1. Rh₂CoPb (I4/mmm, #139), +1.5% shear strain between [001] and [100]: PBEsol average nearest-neighbour interatomic distance 2.701 Å, d_min(Pb–first shell) 2.708 Å, largest Pb–ligand distance in the first coordination shell 2.856 Å
2. lead manganese tungstate (C2/m, #12), spins parallel: PBEsol magnetic moment per atom 0.50 μB/atom
3. TaRuFeIn (F-43m): vdW-DF3-opt2 cell volume per atom 15.0 Å³ per atom
4. BaPbBi2 (Cmcm): PET-MAD-S 1.6 (machine-learned potential) bulk modulus K 32 GPa
5. Ba₂SrRuSe₆ (R-3, #148): r²SCAN density of states within about 0.2 eV of the Fermi energy 0.539 states/eV per atom, spin polarisation of the electronic states near the Fermi level -11.80 %, largest local magnetic moment (spin contribution) 1.596 μ_B
6. La2CuO4 (Cmce), +0.75% shear strain between [001] and [100]: PBEsol density of states within about 0.4 eV of the Fermi energy 0.157 states/eV per atom, ΔE vs. the undeformed cell 0.224 meV atom⁻¹, σ_shear 0.704 GPa
7. gamma-TaNO, +1.6% biaxial strain in the (100) plane, other dimensions held: PBEsol (remark: doubtful) directionally averaged hole effective mass (harmonic mean) 1.156 m0
8. SrCaSSe (R3m): MACE-MPA-0 (machine-learned potential) single-crystal elastic constant C44 37.15 GPa, Poisson's ratio (Voigt–Reuss–Hill average) 0.229, longitudinal sound velocity v_l (polycrystalline) 4.998 km/s, shear sound speed (polycrystalline) 2.962 km/s, Debye temperature (elastic) 324.8 K